Calculated properties

Crystal & Space group & System & Method & Magnetization M [μ_B/atom] \\
\hline
Pd5Ni4 & I4/mmm & - & DFT-PBEsol & 0.51 \\
FePdNi & I4mm & - & mBEEF & 1.36 \\
UCo2Si2 & Fmmm & +3% biaxial strain in the (001) plane & hybrid DFT (HSE06) & 0.30 \\
Ti2ZrMoSe8 & C2/m & +1.5% biaxial strain in the (100) plane & r2SCAN+rVV10 & 0.18 \\
Ti4NbCu3 & P4/mmm & - & MS1 & 0.34 \\
SnReF6 & R-3 & on the lattice of PbReF6 & vdW-DF & 0.38 \\
C12H36Cl12O6S6Tc3 & P-1 & - & DFT (r2SCAN) & 0.12 \\
CoPt2Pd3 & R32 & - & OFR2 & 0.65 \\